First-principles data

Calculations on a two-dimensional (2D) nanosheet of Mo2S3Se3Ti (space group Cm, no. 8) (2 layers) with r2SCAN+rVV10 yield a calculated bandgap energy of 0.32 eV.